RbKZnTe [F-43m]; AM05+U; VRH Poisson's ratio: 0.245; isotropic aggregate VP: 2.591 km s⁻¹; transverse elastic wave velocity in the polycrystal: 1.506 km s⁻¹; Debye temperature (elastic): 149.0 K
4H-germanium, +4.5% shear strain between [0001] and [11-20]; r²SCAN; lowest ω_opt(Γ) (< 0 if imaginary): 51.26 1/cm